Calculated properties

amorphous phase of In-Ga-Zn-O with 1:1:2 cation stoichiometry, O atom (bonded to 1 In and 2 Zn; 3.25 Å from the defect) at an O vacancy (charge 0; the missing O was bonded to 1 In, 1 Ga and 2 Zn; nearest metals Zn at 1.8 Å, In at 1.9 Å, Zn at 1.9 Å, Ga at 2.5 Å and Zn at 3.4 Å); r2SCAN (remark: not checked against measurements; a learned potential made the glass; with the core hole its sign may differ); initial-state O 1s binding-energy shift (relative to its element's mean in the defect-free film): -0.68 eV; initial-state O 1s binding-energy shift (relative to the same atom without the defect): 0.07 eV
amorphous InGaZnO4 of low density (4.75 g/cm³), O atom (bonded to 2 Ga and 1 Zn; 2.88 Å from the defect) at an O vacancy with one H 4.3 Å away (charge +1; as H on metal; the missing O was bonded to 2 In and 1 Ga; the metals nearest to the vacant site are Ga at 1.9 Å, In at 2.4 Å, In at 2.9 Å, Zn at 3.3 Å and Zn at 4.0 Å); r2SCAN (remark: not checked against measurements; a learned potential made the glass; without the cell's charged background, about 0.2 eV higher per unit of positive charge; with the core hole its sign may differ); initial-state O 1s binding-energy shift (relative to its element's mean in the defect-free film): 0.54 eV; initial-state O 1s binding-energy shift (relative to the same atom without the defect): 0.12 eV
amorphous gallium-zinc oxide (5:1 Ga:Zn), O atom (neighbours Ga at 1.82 Å (which has 4 O), Ga at 1.90 Å (3 O), Zn at 1.98 Å (4 O); 2.97 Å from the defect) at an O vacancy with one H 2.1 Å away (charge -1; as H on metal; the missing O was bonded to 3 Ga; the metals nearest to the vacant site are Ga at 1.5 Å, Ga at 1.6 Å, Ga at 2.1 Å, Ga at 3.2 Å and Zn at 3.3 Å); r2SCAN (remark: not checked against measurements; a learned potential made the glass; metals trap two of the electrons; without the cell's charged background, about 0.2 eV higher per unit of positive charge; with the core hole its sign may differ); initial-state O 1s binding-energy shift (relative to its element's mean in the defect-free film): -0.22 eV; initial-state O 1s binding-energy shift (relative to the same atom without the defect): -0.66 eV
amorphous phase of In-Ga-Zn-O with 1:4:1 cation stoichiometry, O atom (bonded to 1 In, 1 Ga and 1 Zn; 3.58 Å from the defect) (the higher in shift of 2 such) at an O vacancy (charge +2; the missing O was bonded to 2 Ga and 1 Zn; nearest metals Zn at 2.0 Å, Ga at 2.3 Å, Ga at 2.6 Å, In at 3.0 Å and Ga at 3.7 Å); r2SCAN (remark: not checked against measurements; a learned potential made the glass; includes a lasting rearrangement of the glass; without the cell's charged background, about 0.2 eV higher per unit of positive charge; with the core hole its sign may differ); initial-state O 1s binding-energy shift (relative to its element's mean in the defect-free film): -0.27 eV; initial-state O 1s binding-energy shift (relative to the same atom without the defect): 0.08 eV
amorphous phase of In-Ga-Zn-O with 2:3:1 cation stoichiometry, O atom (bonded to 2 Ga and 1 Zn; 2.86 Å from the defect) at an O vacancy holding one H (charge +1; as H on metal; the missing O was bonded to 2 In and 2 Ga; nearest metals Ga at 1.9 Å, In at 2.3 Å, Ga at 2.5 Å, In at 2.8 Å and Ga at 3.6 Å); r2SCAN (remark: not checked against measurements; a learned potential made the glass; without the cell's charged background, about 0.2 eV higher per unit of positive charge; with the core hole its sign may differ); initial-state O 1s binding-energy shift (relative to its element's mean in the defect-free film): 0.02 eV; initial-state O 1s binding-energy shift (relative to the same atom without the defect): 0.00 eV
amorphous Ga2O3 (a-Ga2O3), O atom (bonded to 2 Ga; 2.99 Å from the defect) at an O vacancy holding one H (charge +1; as H on metal; the missing O was bonded to 3 Ga; nearest metals Ga at 1.9 Å, Ga at 2.2 Å, Ga at 2.2 Å, Ga at 3.2 Å and Ga at 3.4 Å); r2SCAN (remark: not checked against measurements; a learned potential made the glass; without the cell's charged background, about 0.2 eV higher per unit of positive charge; with the core hole its sign may differ); initial-state O 1s binding-energy shift (relative to its element's mean in the defect-free film): -0.69 eV; initial-state O 1s binding-energy shift (relative to the same atom without the defect): -0.23 eV
amorphous indium-zinc oxide (1:2 In:Zn), O atom (bonded to 1 In and 3 Zn; 3.51 Å from the defect) at interstitial H (charge -1; as a hydroxyl; nearest metals Zn at 2.2 Å, Zn at 2.5 Å, Zn at 2.6 Å, In at 2.8 Å and In at 2.9 Å); r2SCAN (remark: not checked against measurements; a learned potential made the glass; it may ionize in a larger cell; metals trap two of the electrons, and in HSE06 such forms are almost never as stable as charge +1; without the cell's charged background, about 0.2 eV higher per unit of positive charge; with the core hole its sign may differ); initial-state O 1s binding-energy shift (relative to its element's mean in the defect-free film): -0.07 eV; initial-state O 1s binding-energy shift (relative to the same atom without the defect): 0.07 eV
amorphous gallium-zinc oxide (1:2 Ga:Zn), O atom (bonded to 1 Ga and 3 Zn; to 1 Ga and 2 Zn without the defect; 3.88 Å from the defect) at an O vacancy holding two H (charge +2; as one H on metal and a hydroxyl; the missing O was bonded to 1 Ga and 3 Zn; nearest metals Ga at 1.7 Å, Zn at 2.3 Å, Zn at 2.8 Å, Zn at 3.0 Å and Zn at 3.4 Å); r2SCAN (remark: not checked against measurements; a learned potential made the glass; without the cell's charged background, about 0.2 eV higher per unit of positive charge; with the core hole its sign may differ); initial-state O 1s binding-energy shift (relative to its element's mean in the defect-free film): -0.21 eV; initial-state O 1s binding-energy shift (relative to the same atom without the defect): 0.35 eV
amorphous phase of In-Ga-Zn-O with 1:3:6 cation stoichiometry, O atom (neighbours Ga at 1.93 Å (which has 3 O), Zn at 1.98 Å (4 O), Zn at 2.02 Å (4 O), Zn at 2.05 Å (4 O); 3.9 Å from the defect) at an O vacancy holding one H (charge -1; as H on metal; the missing O was bonded to 1 Ga and 3 Zn; nearest metals Ga at 1.8 Å, Zn at 2.0 Å, Zn at 2.0 Å, Zn at 2.6 Å and In at 3.3 Å); r2SCAN (remark: not checked against measurements; a learned potential made the glass; it may ionize in a larger cell; metals trap two of the electrons, and in HSE06 such forms are almost never as stable as charge +1; without the cell's charged background, about 0.2 eV higher per unit of positive charge; with the core hole its sign may differ); initial-state O 1s binding-energy shift (relative to its element's mean in the defect-free film): -0.07 eV; initial-state O 1s binding-energy shift (relative to the same atom without the defect): -0.38 eV
amorphous indium-zinc oxide (1:3 In:Zn), O atom (bonded to 1 In and 3 Zn; 3.34 Å from the defect) at an O vacancy with one H 2.1 Å away (charge -1; as H on metal; the missing O was bonded to 2 In and 2 Zn; the metals nearest to the vacant site are Zn at 1.7 Å, In at 2.0 Å, Zn at 2.3 Å, In at 2.6 Å and Zn at 2.6 Å); r2SCAN (remark: not checked against measurements; a learned potential made the glass; it may ionize in a larger cell; metals trap two of the electrons, and in HSE06 such forms are almost never as stable as charge +1; without the cell's charged background, about 0.2 eV higher per unit of positive charge; with the core hole its sign may differ); initial-state O 1s binding-energy shift (relative to its element's mean in the defect-free film): -0.22 eV; initial-state O 1s binding-energy shift (relative to the same atom without the defect): -0.14 eV
amorphous gallium-zinc oxide (2:1 Ga:Zn), O atom (neighbours Ga at 1.85 Å (which has 4 O), Ga at 1.92 Å (4 O), Zn at 1.95 Å (3 O); 1.98 Å from the defect) at an O vacancy (charge +2; the missing O was bonded to 2 Ga and 1 Zn; nearest metals Ga at 2.3 Å, Zn at 2.3 Å, Ga at 2.4 Å, Ga at 3.1 Å and Ga at 3.4 Å); r2SCAN (remark: not checked against measurements; a learned potential made the glass; without the cell's charged background, about 0.2 eV higher per unit of positive charge; with the core hole its sign may differ); initial-state O 1s binding-energy shift (relative to its element's mean in the defect-free film): 0.49 eV; initial-state O 1s binding-energy shift (relative to the same atom without the defect): 1.12 eV
amorphous In-Zn oxide (In:Zn = 5:1), O atom (bonded to 3 In; 3.70 Å from the defect) at interstitial H (charge +1; as a hydroxyl; nearest metals Zn at 2.4 Å, In at 2.7 Å, In at 2.8 Å, In at 3.0 Å and In at 3.5 Å); r2SCAN (remark: not checked against measurements; a learned potential made the glass; without the cell's charged background, about 0.2 eV higher per unit of positive charge; with the core hole its sign may differ); initial-state O 1s binding-energy shift (relative to its element's mean in the defect-free film): -0.40 eV; initial-state O 1s binding-energy shift (relative to the same atom without the defect): 0.13 eV
amorphous phase of In-Ga-Zn-O with 1:1:4 cation stoichiometry, O atom (bonded to 2 In and 2 Zn; 3.33 Å from the defect) at an O vacancy holding one H (charge -1; as H on metal; the missing O was bonded to 1 In, 1 Ga and 2 Zn; nearest metals Ga at 1.9 Å, Zn at 2.1 Å, In at 2.4 Å, Zn at 2.6 Å and In at 3.3 Å); r2SCAN (remark: not checked against measurements; a learned potential made the glass; it may ionize in a larger cell; metals trap two of the electrons, and in HSE06 such forms are almost never as stable as charge +1; without the cell's charged background, about 0.2 eV higher per unit of positive charge; with the core hole its sign may differ); initial-state O 1s binding-energy shift (relative to its element's mean in the defect-free film): -0.14 eV; initial-state O 1s binding-energy shift (relative to the same atom without the defect): -0.17 eV
amorphous indium-gallium oxide (2:1 In:Ga), O atom (bonded to 3 In and 1 Ga; 3.42 Å from the defect) at an O vacancy holding one H (charge +1; as H on metal; the missing O was bonded to 4 In; nearest metals In at 2.1 Å, In at 2.1 Å, In at 2.4 Å, In at 2.5 Å and Ga at 3.4 Å); r2SCAN (remark: not checked against measurements; a learned potential made the glass; without the cell's charged background, about 0.2 eV higher per unit of positive charge; with the core hole its sign may differ); initial-state O 1s binding-energy shift (relative to its element's mean in the defect-free film): 0.09 eV; initial-state O 1s binding-energy shift (relative to the same atom without the defect): 0.05 eV
amorphous phase of In-Ga-Zn-O with 1:2:1 cation stoichiometry, O atom (bonded to 1 In, 1 Ga and 1 Zn; 2.82 Å from the defect) at an O vacancy (charge 0; the missing O was bonded to 1 In, 1 Ga and 1 Zn; nearest metals In at 1.3 Å, Ga at 1.7 Å, Zn at 3.2 Å, In at 3.4 Å and Zn at 3.5 Å); r2SCAN (remark: not checked against measurements; a learned potential made the glass; includes a lasting rearrangement of the glass; with the core hole its sign may differ); initial-state O 1s binding-energy shift (relative to its element's mean in the defect-free film): 0.34 eV; initial-state O 1s binding-energy shift (relative to the same atom without the defect): 0.32 eV
amorphous phase of In-Ga-Zn-O with 5:1:6 cation stoichiometry, O atom (bonded to 1 In and 3 Zn; 3.92 Å from the defect) at an O vacancy holding two H (charge 0; as two H on metals; the missing O was bonded to 1 In and 2 Zn; nearest metals Zn at 1.9 Å, In at 2.1 Å, Zn at 2.1 Å, Zn at 2.8 Å and Zn at 3.0 Å); r2SCAN (remark: not checked against measurements; a learned potential made the glass; includes a lasting rearrangement of the glass; with the core hole its sign may differ); initial-state O 1s binding-energy shift (relative to its element's mean in the defect-free film): -0.31 eV; initial-state O 1s binding-energy shift (relative to the same atom without the defect): -0.07 eV